First-principles data

r2SCAN+rVV10 predicts that a C atom (bonded to 2 H, C and I) of intact adsorbed EtI on bare TiN(100) (coverage 0.86 per nm²) has an interatomic distance between bonded C and H atoms of 1.09 angstrom, a d_C-C of 1.51 angstrom, an interatomic distance between bonded C and I atoms of 2.18 angstrom and a z − z(top heavy atom of the adsorbate-free surface) of 3.3 angstrom. r2SCAN+rVV10 predicts that a C atom (bonded to H, N and C) of intact adsorbed pyrrole on bare CoSi$_{2}$(111) slab whose topmost trilayer is Si–Co–Si (surface coverage 0.91 nm⁻²) has an interatomic distance between bonded C and H atoms of 1.08 angstrom, an interatomic distance between bonded C and N atoms of 1.33 angstrom, a d_C-C of 1.40 angstrom and a z − z(top heavy atom of the adsorbate-free surface) of 3.0 angstrom. r2SCAN+rVV10 gives a C atom (bonded to 3 H and Si) of intact adsorbed SiMe2(NMe2)2 on adsorbate-free cubic-phase TaN(100) with structural distortion (surface coverage 0.65 nm⁻²) (remark: the thin slab distorts; the surface is metastable, as it has a lower form; partly dissociated, with a bond stretched by over 18%) an interatomic distance between bonded C and H atoms of 1.09 angstrom, an interatomic distance between bonded C and Si atoms of 1.89 angstrom and a z − z(top heavy atom of the adsorbate-free surface) of 3.8 angstrom. r2SCAN+rVV10 predicts that a C atom (bonded to 3 H and C) of intact adsorbed EtOH on bare, unpassivated amorphous InGaZnO$_{4}$ (surface coverage 0.86 nm⁻²) (remark: one small patch, and a learned potential made the glass) has an interatomic distance between bonded C and H atoms of 1.09 angstrom, a d_C-C of 1.51 angstrom and a z − z(top heavy atom of the adsorbate-free surface) of 1.3 angstrom. r2SCAN+rVV10 gives a C atom (in C8H11O2Si; bonded to H and 2 C; one of 5 alike) of the adsorbed product of the step Si-H* + SiPh(OMe)3 → Si-SiPh(OMe)2* + MeOH on 2×1-reconstructed Si(100) slab with both atoms of every dimer singly H-terminated (surface coverage 0.85 nm⁻²) (remark: the product may have lower forms) an interatomic distance between bonded C and H atoms of 1.08 angstrom, a shortest C-C bond distance of 1.39 angstrom, a longest C–C bond length of 1.40 angstrom and a z − z(top heavy atom of the adsorbate-free surface) of 4.0 angstrom. r2SCAN+rVV10 predicts that a C atom (bonded to 3 H and C; one of 3 alike) of intact adsorbed NEt3 on hydroxylated monoclinic HfO2(-111), with 2.3 terminal OH and 2.3 bridging OH per nm² (coverage 0.76 per nm²) has an interatomic distance between bonded C and H atoms of 1.09 angstrom, a d_C-C of 1.52 angstrom and a z − z(top heavy atom of the adsorbate-free surface) of 3.0 angstrom. r2SCAN+rVV10 predicts that a C atom (in a molecule with no bond to the surface; bonded to H, O and C) of intact adsorbed butanal on α-cristobalite SiO2(101) with 4.9 single silanols per nm² (coverage 0.61 per nm²) (remark: at best metastable, as a reacted form is lower) has an interatomic distance between bonded C and H atoms of 1.10 angstrom, an interatomic distance between bonded C and O atoms of 1.22 angstrom, a d_C-C of 1.49 angstrom and a z − z(top heavy atom of the adsorbate-free surface) of 1.6 angstrom. r2SCAN+rVV10 gives a C atom (bonded to 2 H, C and I) of intact adsorbed EtI on bare Mo(110) (coverage 0.89 per nm²) (remark: at best metastable, as a reacted form is lower) an interatomic distance between bonded C and H atoms of 1.09 angstrom, a d_C-C of 1.49 angstrom, an interatomic distance between bonded C and I atoms of 2.32 angstrom and a z − z(top heavy atom of the adsorbate-free surface) of 3.9 angstrom.